First-principles data

At the DFT (r2SCAN) level, Al at the Σ13 (31-40) symmetric tilt grain boundary about [0001] in hcp Ru (Ru substitutional site, 0.9 Å off the boundary plane, 1 solute/0.83 nm²) (remark: this method missed its lab check) shows a ΔE_seg (bulk Ru substitutional reference, negative = exothermic segregation) of -0.53 eV.